Computed values

Within r2SCAN with HSE06 band edges, Hf/Ge (110) is found to have a Schottky barrier to the conduction band of 0.470 eV and a Schottky barrier to the valence band of 0.183 eV. In the lab, Hf on Ge shows a Schottky barrier for electrons of 0.64 eV (300 K, n-type, highest reported value).